Calculated properties

We ran r2SCAN on Zn3BeTe4 (space group #215) (+1.5% equibiaxial strain in (001)) and found that its min. optical phonon freq. at Γ (imag. as negative) is 60.69 1/cm, its mean electronic dielectric constant ε_∞ is 7.603, its zero-frequency electronic refractive index (directional average) is 2.757 and its birefringence Δn (n_e − n_o) is -0.032.

When 2H-gallium monoarsenide (+3% equibiaxial strain in (11-20), other strain components zero) is calculated with HSE06, the min. optical phonon freq. at Γ (imag. as negative) is 65.11 1/cm.

When lead disulfide (PbS2) (space group #140) (cell parameters taken from PbSe2) is calculated with MACE-MPA-0 (machine-learned potential), the min. optical phonon freq. at Γ (imag. as negative) is -57.33 1/cm.

When La2Si2Te (space group R-3m) is calculated with PBEsol, the min. optical phonon freq. at Γ (imag. as negative) is 101.4 1/cm, the basal-plane ρ_e-ph at 300 K is 17.58 micro-ohm cm, the phonon-limited electrical resistivity ρ_c at 300 K is 307.8 micro-ohm cm, the dimensionless electron–phonon coupling λ_el-ph is 0.435 and the electronic mean free path ℓ at 300 K is 7.492 nm.

We ran HSE06 on SrPtZnAl2 (space group I4mm) and found that its min. optical phonon freq. at Γ (imag. as negative) is 87.40 1/cm.

When BeSrSbH (space group #156) (uniaxial strain ∥ [0001]: +3%, transverse dimensions constant) is calculated with r2SCAN, the min. optical phonon freq. at Γ (imag. as negative) is 113.4 1/cm.

When SrCaPt2Ga (space group Imm2) (-1.5% biaxial strain in the (010) plane, other dimensions held) is calculated with r2SCAN, the min. optical phonon freq. at Γ (imag. as negative) is 87.59 1/cm.

We ran vdW-DF2 on Pd2PtHf (space group #123) and found that its min. optical phonon freq. at Γ (imag. as negative) is 80.09 1/cm.